DFT results

| formula | system | method | remark | result |
|---|---|---|---|---|
| clean TiN(100) surface | tetrakis(dimethylamido)hafnium adsorbed, 1.16 nm² of surface per supercell | r2SCAN+rVV10 | - | shortest distance from the molecule's Hf to the surface's N 2.29 Å; shortest distance from the molecule's N to the surface's Ti 2.28 Å; elongation of the molecule's most stretched Hf-N bond on adsorption 8 %; net Bader charge of the adsorbed molecule -0.21 e |
| amorphous Si3N4 surface with 4.3 NH2 nm⁻² and 4.3 NH nm⁻² | HfI4 adsorbed, 1.16 nm² of surface per supercell | r2SCAN+rVV10 | includes a surface proton's move; one patch of a glass that a learned potential made; the slab has a lower form | shortest distance from the molecule's Hf to the surface's N 1.97 Å; elongation of the molecule's most stretched Hf-I bond on adsorption 9 %; net Bader charge of the adsorbed molecule -0.25 e |